Calculations on Ba2O6PbSn in C2/m, #12 (-1% [100] uniaxial strain) with DFT (r2SCAN) yield a wavenumber of the lowest-lying optical phonon at the Brillouin zone centre (negative if imaginary) of 47.45 cm⁻¹.
Calculations on AlGaIn3P5 in R3m, #160 with DFT-PBEsol yield a wavenumber of the lowest-lying optical phonon at the Brillouin zone centre (negative if imaginary) of 41.91 cm⁻¹.
Calculations on InPd2Ti in P4/mmm, #123 with MACE-MPA-0 (machine-learned potential) yield a wavenumber of the lowest-lying optical phonon at the Brillouin zone centre (negative if imaginary) of 74.53 cm⁻¹.
Calculations on Ga2TeSe in P-6m2 (-2.4% uniaxial strain along [11-20]) with rVV10 yield a wavenumber of the lowest-lying optical phonon at the Brillouin zone centre (negative if imaginary) of 18.54 cm⁻¹.
With MEAM (force field), we obtain for CoPt3 in Pm-3m (+1.5% biaxial strain in the (001) plane) a wavenumber of the lowest-lying optical phonon at the Brillouin zone centre (negative if imaginary) of 116.5 cm⁻¹.
With DFT (r2SCAN), we obtain for LuScV2O8 in I-4m2 a wavenumber of the lowest-lying optical phonon at the Brillouin zone centre (negative if imaginary) of 96.34 cm⁻¹.
Calculations on MoO8V2 in Cmm2, #35 (uniaxial [100] strain of +2%, laterally clamped) with DFT (r2SCAN) yield a wavenumber of the lowest-lying optical phonon at the Brillouin zone centre (negative if imaginary) of -213.0 cm⁻¹, an average high-frequency dielectric constant of 5.694 and an orientationally averaged refractive index in the long-wavelength limit of 2.386.
Calculations on PSb3Si2Zn2 in C2, #5 with PBEsol0+SOC yield a wavenumber of the lowest-lying optical phonon at the Brillouin zone centre (negative if imaginary) of 67.37 cm⁻¹.
With vdW-DF-C09, we obtain for MgYZn2Pb in I-4m2 a wavenumber of the lowest-lying optical phonon at the Brillouin zone centre (negative if imaginary) of 62.58 cm⁻¹.
Calculations on S2Se2Sn7Te3 in C2/m, #12 with DFT (r2SCAN) yield a wavenumber of the lowest-lying optical phonon at the Brillouin zone centre (negative if imaginary) of -72.01 cm⁻¹.
Calculations on Sr2CAs2ClBr in Cm with SevenNet-0+D3(BJ) (machine-learned potential) (remark: doubtful: it relaxed to a cell whose proportions differ from the given one's by over 8%) yield a wavenumber of the lowest-lying optical phonon at the Brillouin zone centre (negative if imaginary) of 50.30 cm⁻¹.
With DFT (r2SCAN), we obtain for Al3GaP2Sb2 in P-4m2, #115 (+1% [001] uniaxial strain) a wavenumber of the lowest-lying optical phonon at the Brillouin zone centre (negative if imaginary) of 58.19 cm⁻¹.
Calculations on RbS2Y in P6_3/mmc, #194 (biaxial ε∥ = +0.75%, (10-10) plane) with DFT (r2SCAN) yield a wavenumber of the lowest-lying optical phonon at the Brillouin zone centre (negative if imaginary) of 45.53 cm⁻¹.
Calculations on CoMn in Cmmm, #65 with MEAM (force field) (remark: not the ground state) yield a wavenumber of the lowest-lying optical phonon at the Brillouin zone centre (negative if imaginary) of 144.0 cm⁻¹.
Calculations on In3Al2N3As2 in R3m (at 1.5 GPa) with DFT-PBEsol yield a wavenumber of the lowest-lying optical phonon at the Brillouin zone centre (negative if imaginary) of 24.97 cm⁻¹.
With DFT-PBEsol, we obtain for MgTiZr2 in P4/mmm, #123 a wavenumber of the lowest-lying optical phonon at the Brillouin zone centre (negative if imaginary) of 111.1 cm⁻¹, a phonon-limited basal-plane resistivity at 300 K of 35.94 micro-ohm cm, a c-axis electron-phonon resistivity at 300 K of 54.66 micro-ohm cm, a λe-ph of 0.563 and an electron mean free path at 300 K of 3.779 nm.
With DFT (r2SCAN), we obtain for FrGaO2 in I-42d, #122 (biaxially strained by -3.6% in the (001) plane, cell otherwise fixed) a wavenumber of the lowest-lying optical phonon at the Brillouin zone centre (negative if imaginary) of 34.64 cm⁻¹, an average high-frequency dielectric constant of 3.587, an orientationally averaged refractive index in the long-wavelength limit of 1.894 and an extraordinary minus ordinary refractive index of -0.010.
Calculations on F in Fmmm, #69 with HSE06+D3 yield a wavenumber of the lowest-lying optical phonon at the Brillouin zone centre (negative if imaginary) of -47.17 cm⁻¹.
Calculations on Pb2HgSnSe4 in P2/m with DFT (LDA) yield a wavenumber of the lowest-lying optical phonon at the Brillouin zone centre (negative if imaginary) of 32.28 cm⁻¹.
With hybrid DFT (HSE06), we obtain for CuAu-ordered CuInS2 in P-4m2, #115 (biaxial ε∥ = -0.5%, (001) plane) a wavenumber of the lowest-lying optical phonon at the Brillouin zone centre (negative if imaginary) of 68.42 cm⁻¹.
With DFT (r2SCAN), we obtain for MgPd5 in Cmmm, #65 (biaxial ε∥ = +1.2%, (001) plane) a wavenumber of the lowest-lying optical phonon at the Brillouin zone centre (negative if imaginary) of 113.5 cm⁻¹.
With vdW-DF3-opt2, we obtain for GeZn3 in Pm-3m, #221 a wavenumber of the lowest-lying optical phonon at the Brillouin zone centre (negative if imaginary) of 71.34 cm⁻¹.
Calculations on Zr2Te in P63/mmc (on the lattice of Zr2Se) with hybrid DFT (HSE06) yield a wavenumber of the lowest-lying optical phonon at the Brillouin zone centre (negative if imaginary) of 81.38 cm⁻¹.
With DFT-PBEsol, we obtain for AlHf2Ti in P4/mmm a wavenumber of the lowest-lying optical phonon at the Brillouin zone centre (negative if imaginary) of 89.32 cm⁻¹.